DFT results

* gaseous LaH(tBu)2⁺, doublet, cation of: bis(tert-butyl)hydridolanthanum: ωB97X-D3(BJ) lowest Hirshfeld spin population on one tert-butyl ligand 0.02, highest Hirshfeld spin population on one tert-butyl ligand 0.86